First-principles data

CdHg2ZnS4 (P3m1), Bi substituting for Cd, 1 in 4 by DFT (PBEsol) → substitution energy 2.0 eV
YRh2Ga2 (Cmme), In_{Ga} center (4-fold site), 1 in 12 by PET-OMAD-S (machine-learned potential) → substitution energy 0.7 eV
In5P2AsSb2 (I-4m2), Pb_{In} center (next to 2 P and 2 Sb), 1 in 25 by PET-OMAD-S (machine-learned potential) → substitution energy 1.0 eV
HfMoPt4Si6 (Pm), Ge_{Si} center (next to 2 Hf, 2 Mo and 2 Pt), 1 in 12 by r²SCAN+D3(BJ) (remark: doubtful: it includes the strain energy of another functional's geometry) → substitution energy 0.5 eV
HfSnTe4 (P3m1), I_{Te} center (site 3 of 4), 1 in 16 by r²SCAN+D3(BJ) → substitution energy -0.3 eV
C15 TiCo2 (Fd-3m), Pb_{Co} center, 1 in 16 by SOGGA11 (remark: doubtful: the cell isn't fully relaxed) → substitution energy 1.6 eV
U2Co2In (P4/mbm), Y substituting for U, 1 in 12 by DFT (PBEsol) → substitution energy -1.1 eV
powellite (calcium molybdate), Pb_{Mo} center, 1 in 8 by DFT (r2SCAN) (remark: doubtful: it includes the strain energy of another functional's geometry) → substitution energy 10.0 eV
VW3N4 (Pmm2), Mo substituting for W (site 1 of 3), 1 in 12 by DFT (r2SCAN) → substitution energy -0.5 eV
La4SnSb2 (I-42d), Ga_{Sn} center, 1 in 4 by DFT (LDA) (remark: doubtful: it includes the strain energy of another functional's geometry) → substitution energy 0.8 eV
Ca3Ni7B2 (C2/m), Fe substituting for Ni (12-fold site), 1 in 21 by N12 (remark: doubtful: it includes the strain energy of another functional's geometry) → substitution energy 0.9 eV
lithium niobate-type magnesium titanate, Sr_{Ti} center, 1 in 8 by AM05 (remark: doubtful: it includes the strain energy of another functional's geometry) → substitution energy 7.1 eV
Ba2Zn6Sn3 (P31m), La substituting for Ba, 1 in 6 by PET-OMat-S (machine-learned potential) → substitution energy -0.4 eV
MnSb2S4 (P-1), Br_{S} center (site 2 of 4), 1 in 16 by r²SCAN+rVV10 (remark: not the ground state) → substitution energy 0.6 eV
TaSe2 (P-6m2), Pt substituting for Ta (site 1 of 3), 1 in 16 by MACE-MPA-0 (machine-learned potential) (remark: doubtful: it includes the strain energy of another functional's geometry) → substitution energy 2.4 eV
pyrochlore erbium stannate, N_{O} center (next to 4 Er), 1 in 28 by DFT (PBEsol) → substitution energy 5.2 eV